DFT results

r2SCAN+D3(BJ)-ATM predicts that orthorhombic MgLaNO (space group Pmc2$_1$, #26) has a total (electronic + ionic) dielectric constant of 15.5. r2SCAN predicts that CuAg2C3N3S3 (space group Cm) (+3.6% biaxial strain in the (001) plane) has a total (electronic + ionic) dielectric constant of 7.1. PBEsol predicts that monoclinic MgCu$_2$SiS$_2$Se$_2$ (space group C2, #5) (remark: doubtful) has a total (electronic + ionic) dielectric constant of 10.0. r2SCAN gives trigonal SrCa$_2$O$_3$ (space group P$\bar{3}$m1, #164) a total (electronic + ionic) dielectric constant of 15.3. r2SCAN predicts that tetragonal Sr$_4$As$_2$O (space group I4mm, #107) has a total (electronic + ionic) dielectric constant of 36.1. PBEsol gives monoclinic AlSiAs (space group Cm, #8) (remark: doubtful) a total (electronic + ionic) dielectric constant of 12.5. r2SCAN predicts that orthorhombic sodium alanate (NaAlH$_4$) (space group Cmcm, #63) (using the NaGaH$_4$ cell parameters) has a total (electronic + ionic) dielectric constant of 6.2. PBEsol gives orthorhombic Mg$_2$ZnO$_3$ (space group Immm, #71) a total (electronic + ionic) dielectric constant of 14.2. PBEsol predicts that tetragonal Cs$_2$Ca$_2$AsSb (space group P4mm, #99) has a total (electronic + ionic) dielectric constant of 12.1. PBEsol gives Cu4TiTeS3 (space group Cm) a total (electronic + ionic) dielectric constant of 12.2. PBEsol predicts that tetragonal Mg$_2$CdZnS$_4$ (space group P$\bar{4}$2m, #111) has a total (electronic + ionic) dielectric constant of 7.9. PBEsol predicts that triclinic NaAg$_2$BiBr$_4$Cl$_2$ (space group P1, #1) has a total (electronic + ionic) dielectric constant of 12.3. LDA predicts that tetragonal KAuC$_2$ (space group P4$_2$/mmc, #131) has a total (electronic + ionic) dielectric constant of 9.6. PBEsol gives rhombohedral strontium carbonate (SrCO$_3$) (space group R3m, #160) a total (electronic + ionic) dielectric constant of 8.5. In experiments on SrCO3 (strontianite, Pnma), the static permittivity is 8.85 (at 167 kHz). r2SCAN+D4 gives rhombohedral LiCa$_2$AgBr$_6$ (space group R3, #146) a total (electronic + ionic) dielectric constant of 8.3. PBEsol gives tetragonal KNa$_3$O$_2$ (space group P$\bar{4}$m2, #115) a total (electronic + ionic) dielectric constant of 9.5. r2SCAN gives monoclinic tin sesquioxide (Sn$_2$O$_3$) (space group P2$_1$/c, #14) (using the Pb$_2$O$_3$ cell parameters) a total (electronic + ionic) dielectric constant of 19.9. r2SCAN gives tetragonal Al$_5$P$_2$As$_3$ (space group I$\bar{4}$m2, #119) (at p = 3 GPa) a total (electronic + ionic) dielectric constant of 9.7. r2SCAN predicts that SiGe3O8 (space group P1) has a total (electronic + ionic) dielectric constant of 4.6. r2SCAN+D3(BJ)-ATM gives tetragonal Ag$_2$AlGaS$_4$ (space group I$\bar{4}$, #82) a total (electronic + ionic) dielectric constant of 8.2. PBEsol predicts that Ba2OsO6 (space group P-3m1) has a total (electronic + ionic) dielectric constant of 25.0. r2SCAN predicts that chalcopyrite magnesium silicon phosphide (+1% uniaxial deformation along [110]) has a total (electronic + ionic) dielectric constant of 10.2. PBEsol predicts that monoclinic Ag$_2$Al$_2$TeSe$_3$ (space group C2, #5) (remark: doubtful) has a total (electronic + ionic) dielectric constant of 10.1. PBEsol gives monoclinic Na$_3$Ir$_3$Se$_5$S (space group Cm, #8) (remark: doubtful) a total (electronic + ionic) dielectric constant of 16.0.